Q: What does r²SCAN give for the (10-10) surface of LaNi2In in P63/mmc (11.5 Å film)?
A: The vacuum work function is 3.29 eV.